HSE06 hybrid DFT gives BeS2Se2Zn3(11-20) surface (space group #160) (9.5 Å thick film) an E_vac − E_CBM of 3.11 eV.
PET-OMat-S (machine-learned potential) predicts that substitutional sulfur on the bromine site (SBr) in Ba2BrF2I (space group #99) (1 out of 4) has a substitutional energy of 2.69 eV.
r2SCAN+rVV10 predicts that substitutional lead on the titanium site (PbTi) (site 2 of 4) in CCrN4Ti4 (space group #160) (1 out of 16) (remark: doubtful: it includes the strain energy of another functional's geometry) has a substitutional energy of 9.63 eV.
r2SCAN meta-GGA predicts that a neutral niobium vacancy (VNb) (next to 5 Nb and 3 Ta) in intermetallic Ta2Nb5 (space group #12) (niobium-rich, 28 atoms/cell) has a formation energy of 2.99 eV.
rigid-ion Morse (force field) predicts that Ge3MgO12Zn5 (space group #1) has a bulk modulus of 122 GPa.
r2SCAN+D3(BJ) predicts that substitutional germanium on the indium site (GeIn) (site 2 of 2) in ordered In0.6Al0.4As (space group #119) (1 out of 9) has a calculated largest eigenvalue gap in the neighborhood of the Fermi level of 0.727 eV and a calculated energy of the lowest unoccupied state relative to the highest occupied state of 0.000 eV.
r2SCAN meta-GGA gives intermetallic Pt4In(100) surface (space group #87) (9.4 Å thick film) a density of states within about 0.2 eV of the Fermi energy of 0.779 states/eV per atom.
MACE-MPA-0 (machine-learned potential) predicts that CdHg2Se2Te (space group #36) (remark: without LO-TO splitting) has an ω_max(Γ) of 159 cm⁻¹.
r2SCAN meta-GGA gives Na substituting for Mg in MgVO3 (space group Cmcm) (1 in 6) a lattice parameter a of 5.301 Å, a unit-cell edge length b of 10.20 Å, a c of 5.205 Å, an average distance from the dopant site to its 5 nearest neighbors of 2.232 Å and a relative variation of the volume per atom of 1.525 %.
HSE06 hybrid DFT gives a neutral calcium-on-yttrium antisite defect (CaY) in intermetallic Ca3YPt4 (space group #139) (32-atom supercell) a density of states within about 0.4 eV of the Fermi energy of 0.217 states/eV per atom.
DFT-LDA gives Fe3PdPtNi2 (space group P-1) a net spin moment of 1.43 Bohr magnetons per atom.
EAM (force field) predicts that intermetallic Pd2Au2AgCu2 (space group #12) has a bulk modulus of 153 GPa.